Calculated properties

[HSE06] Al4 As7 Ga3 (I4̄m2, #119): electron effective mass m* = 0.12 m_0
[vdW-DF3-opt2] Al2 As2 Ca1 (R3̄m, #166) (remark: doubtful: the gap is so narrow that the bands may be inverted): electron effective mass m* = 0.34 m_0
[TASK] Al1 Cs2 H6 Li1 (P3̄m1, #164): electron effective mass m* = 0.48 m_0
[r2SCAN] Ag1 B1 Hg2 Se4 (Pmn2₁, #31): electron effective mass m* = 0.06 m_0
[r2SCAN] CdGa2O4 (P-42m): electron effective mass m* = 0.27 m_0
[BLYP] In2 Mg1 Te4 (P4̄2m, #111): electron effective mass m* = 0.11 m_0
[HLE17] BaPdF6 (Fm-3m) (remark: doubtful): electron effective mass m* = 1.59 m_0
[r2SCAN+rVV10] Bi1 Se3 Sn1 (R3̄, #148) (remark: doubtful: the gap is so narrow that the bands may be inverted): electron effective mass m* = 0.10 m_0
[r2SCAN] As1 Ca4 F2 P1 (Pmm2, #25): electron effective mass m* = 0.33 m_0
[r2SCAN] Ag2GaBS4 (I-4): electron effective mass m* = 0.22 m_0
[PBEsol] In1 S4 Sb1 (C2/m, #12) (remark: doubtful): electron effective mass m* = 0.26 m_0
[PBEsol] As1 Ge1 Na1 (R3m, #160) (remark: doubtful: the gap is so narrow that the bands may be inverted): electron effective mass m* = 0.24 m_0
[PBEsol] RbIn2ClBr2 (I4/mmm): electron effective mass m* = 0.39 m_0
[r2SCAN] Au4 K4 S3 Se1 (Pm, #6): electron effective mass m* = 0.46 m_0
[PBEsol] CdHg2Zn2Te5 (I-4m2) (remark: doubtful: the gap is so narrow that the bands may be inverted): electron effective mass m* = 0.02 m_0
[PBEsol] Al4 As4 In3 P3 (R3m, #160): electron effective mass m* = 0.09 m_0
[HLE16] Cl2 I4 K2 Ti1 (C2/m, #12) (remark: doubtful): electron effective mass m* = 2.83 m_0
[PBEsol] Cd1 Mg1 P4 Si2 (I4̄, #82): electron effective mass m* = 0.41 m_0
[PBEsol] Ba2 Cr1 Nb1 O6 (Fm3̄m, #225) (remark: not the ground state): electron effective mass m* = 0.56 m_0
[TASK] Cd4 Se5 Zn1 (I4̄m2, #119): electron effective mass m* = 0.15 m_0
[PBEsol] B2 F10 Li1 Na3 (C2/m, #12): electron effective mass m* = 0.66 m_0
[TM] Ba2BO3Br (P-3m1): electron effective mass m* = 0.53 m_0
[v2-sregTM] RbK2OCl (P4/mbm): electron effective mass m* = 0.39 m_0
[LDA] S2 Te1 Zn3 (I4̄m2, #119): electron effective mass m* = 0.14 m_0
[HSE06] O2 Sb2 Se1 (I4/mmm, #139): electron effective mass m* = 0.20 m_0
[optB88-vdW] Ba1 Ca1 S4 Sr2 (P2/m, #10) (remark: doubtful): electron effective mass m* = 0.41 m_0
[r2SCAN] Be2 Cd2 Se1 Te3 (Fmm2, #42) (remark: doubtful): electron effective mass m* = 0.17 m_0
[WC] Al4 As3 In1 Sb2 (Imm2, #44): electron effective mass m* = 0.09 m_0
[PBEsol] CsSnH (P21/m): electron effective mass m* = 0.18 m_0
[TASK] Cd1 I4 Na2 (Cmmm, #65): electron effective mass m* = 0.71 m_0
[AM05] Pb7 Se2 Te5 (C2/m, #12) (remark: doubtful): electron effective mass m* = 0.13 m_0
[PBEsol] Al4 As1 P2 Sb1 (R3m, #160) (remark: doubtful: the gap is so narrow that the bands may be inverted): electron effective mass m* = 0.33 m_0